When Ir(C₂H₄)₂(acac)* on Ir(111) with 15.5 pre-adsorbed Zn* per nm² (1.61 nm² cell, acac: acetylacetonate) is calculated with r²SCAN+rVV10//rev-vdW-DF2 (remark: the same calculation in rev-vdW-DF2 missed its lab check on clean surfaces; it may split as it lands; it binds differently on the clean surface), the weakening of adsorption relative to the clean surface (positive if weaker) is 2.02 eV.